crystal  symmetry  case  theory  remark  result
BaPb₂O₃  Imma  cell parameters taken from BaSn₂O₃  HSE06  -  theoretical energy band gap 2.04 eV
Co2HfGa  P4/mmm  -3% biaxial strain in the (001) plane  HSE06  without LO-TO splitting  top zone-centre optical mode 271 1/cm
Ti₂VCu  P4₂/mmc  -  PBEsol  -  density of states within about 0.2 eV of the Fermi energy 0.870 states/eV per atom; VRH shear modulus G 79.11 GPa; polycrystalline Young's modulus (Hill) 202.5 GPa; single-crystal elastic constant C11 280.9 GPa; single-crystal elastic constant C12 80.94 GPa; single-crystal elastic constant C13 88.66 GPa
In₂AlN₂Sb  P3m1  -  r2SCAN  -  formation energy -0.23 eV atom⁻¹